First-principles data

Mo2SeTe3 (space group P-6m2)
functional: PBE0@PBE
calculated bandgap energy: 1.41 eV

Sn$_8$PdPt (space group C222, no. 21), +2% [100] uniaxial strain
functional: PET-OMat-S (machine-learned potential)
total energy per atom referenced to zero strain: 2.009 meV per atom
longitudinal stress in uniaxial tension (+) or compression (−): 1.230 GPa

ferroelectric LiNbO3 (space group R3c), +1.5% biaxial strain in the (0001) plane
functional: PBE
remark: doubtful
CBM effective mass: 1.12 m₀

ordered InP$_{0.5}$Sb$_{0.5}$ (space group P3m1, no. 156), 3 GPa
functional: LDA
mean density of states in a window of roughly ±0.2 eV centred on E$_F$: 0.049 states/eV per atom

TiPbO$_2$S (space group P4/mmm, no. 123)
functional: MS2
remark: doubtful
CBM effective mass: 0.61 m₀

Cs2SnI6 (space group Fm-3m)
functional: PBE
K$_0$: 13 GPa

SnTiBa$_2$O$_6$ (space group P4/mmm, no. 123), biaxially strained by +3% in the (001) plane
functional: r²SCAN
average volume per atom: 14.0 Å³/atom

Al5Sb4Bi (space group R3m)
functional: PBE
enthalpy of formation: -0.11 eV/atom

Co3Au3PdZn (space group P4mm), on the lattice of Co3Pt3PdZn
functional: PBEsol
calculated bandgap energy: 0.00 eV

NaMgAs (space group P4/nmm)
functional: PBE+D3(BJ)
minimum optical phonon frequency ω$_{min}$ at the Γ point (imaginary modes negative): 119.5 1/cm

Al$_4$IrPt$_3$ (space group R3, no. 146)
functional: PBEsol
average volume per atom: 14.3 Å³/atom

AsFeO$_3$ (space group R3m, no. 160), +4.5% shear, axes [1$\bar{1}$00] and [0001]
functional: PBE
net spin moment: 0.00 μB/atom